{"compound": "transition state of the gas-phase oxygen transfer Ru(cymene) + N2O → RuO(cymene) + N2", "system": "triplet path, step 2 of 2; cymene: p-cymene", "method": "ωB97X-D3(BJ)", "interatomic distance R(N-O) for the bond cleaved during the reaction [angstrom]": 1.55, "Mayer bond order for the nitrogen–oxygen bond that undergoes cleavage in the reaction": 0.75, "Ru-O bond distance (bond that forms during the reaction) [angstrom]": 1.99, "Mayer bond index of the Ru-O bond that the reaction creates": 0.66}